Computed values

| Compound | Symmetry | System | Functional | Result |
|---|---|---|---|---|
| AlSCl | No. 156 | +1.5% [1-100] uniaxial strain | PET-OMAD-S+D3(BJ) (machine-learned potential) | energy difference ΔE with respect to the unstrained lattice 1.218 meV per atom; uniaxial normal stress (compression negative) 1.215 GPa |
| NbAgCo3Ni | R3m | +1.5% biaxial strain in the (0001) plane, other dimensions held | DFT-PBEsol | lowest q = 0 optical phonon frequency ν_opt (minus sign if imaginary) 124.1 cm^-1 |